CaP₄ (space group P2₁/c) by vdW-DF3-opt1 (remark: doubtful: the gap is so narrow that the bands may be inverted) -> hole conductivity effective mass (directional harmonic mean) 0.543 m0
Zr₂SiGeO₈ (space group I4̄m2) by PBEsol+U -> hole conductivity effective mass (directional harmonic mean) 2.676 m0
LiFeF₆ (space group R3̄) by vdW-DF-cx (remark: doubtful) -> hole conductivity effective mass (directional harmonic mean) 6.293 m0
C14H12N2O4 (space group P-1), +0.8% biaxial strain in the (001) plane by HSE06+D3 (remark: doubtful) -> hole conductivity effective mass (directional harmonic mean) 5.758 m0
rock-salt BaO (space group Fm3̄m), +4.5% shear strain between [001] and [110] by AM05 (remark: doubtful) -> hole conductivity effective mass (directional harmonic mean) 0.996 m0
naphthalene (C₁₀H₈), at 1 GPa by TASK (remark: doubtful) -> hole conductivity effective mass (directional harmonic mean) 2.736 m0
Tl2HCl (space group P4/mmm) by r2SCAN meta-GGA -> hole conductivity effective mass (directional harmonic mean) 0.330 m0, G_VRH 6.95 GPa, Young's modulus (Voigt–Reuss–Hill average) 18.86 GPa, single-crystal elastic constant C11 31.16 GPa, single-crystal elastic constant C12 27.56 GPa
Al₂NP (space group Pmma) by rev-vdW-DF2 (remark: doubtful: the cells may differ in a second way, such as a distortion that only some of them made, so their differences needn't come from the stated change) -> hole conductivity effective mass (directional harmonic mean) 0.153 m0
zinc-blende GaN, -0.8% uniaxial strain along [110] by DFT (PBEsol) -> hole conductivity effective mass (directional harmonic mean) 0.390 m0, total energy per atom referenced to zero strain 0.640 meV/atom, uniaxial stress (+ tensile, − compressive) -2.259 GPa [experiment: unstrained GaN (P63mc): hole mass = 0.6 m_e (density-of-states)]
Au₂I₄BrCl (space group Pm) by DFT (PBEsol) (remark: doubtful) -> hole conductivity effective mass (directional harmonic mean) 0.587 m0
CSe2 (space group Pbcn) by DFT-LDA -> hole conductivity effective mass (directional harmonic mean) 0.548 m0
C₁₀H₆Cl₂N₂S₂ (space group P1̄) by HSE06+D3 (remark: doubtful) -> hole conductivity effective mass (directional harmonic mean) 7.107 m0